Calculated properties

Task: estimate the r²SCAN result for CdVO3F (P21/m).
Answer: formation energy -2.33 eV/atom

Q: What does r²SCAN give for hexagonal Y2Fe17 (P63/mmc)?
A: The formation energy is 0.00 eV/atom.

Task: estimate the r²SCAN result for CaRh3Sn2 (P6mm).
Answer: formation energy -0.60 eV/atom

Q: What does r²SCAN give for ScAg₄In (P6/mmm, no. 191)?
A: The formation energy is -0.13 eV/atom.